Computed values

We ran r2SCAN on Ag6 Al1 Zn1 (space group #187) and found that its G is 24.9 GPa, its elastic modulus is 69.5 GPa, its transverse contraction ratio is 0.39, its crystallographic density Dx is 9.29 g cm⁻³, its bulk modulus is 107 GPa and its universal anisotropic index is 0.79.

When Al1 Mg1 S7 Y3 (space group #173) is calculated with r2SCAN, the G is 39.7 GPa, the elastic modulus is 98.0 GPa, the transverse contraction ratio is 0.23, the crystallographic density Dx is 3.59 g cm⁻³, the bulk modulus is 61.5 GPa and the universal anisotropic index is 0.04.

When CaV(CO3)2 (space group R-3) is calculated with r2SCAN+U, the G is 42.9 GPa, the elastic modulus is 113 GPa, the transverse contraction ratio is 0.31, the crystallographic density Dx is 3.19 g cm⁻³, the bulk modulus is 95.3 GPa and the universal anisotropic index is 2.0.

When Ir1 Ni1 Ru4 (space group #38) is calculated with r2SCAN, the G is 164 GPa, the elastic modulus is 421 GPa, the transverse contraction ratio is 0.28, the crystallographic density Dx is 13.7 g cm⁻³, the bulk modulus is 325 GPa and the universal anisotropic index is 0.23.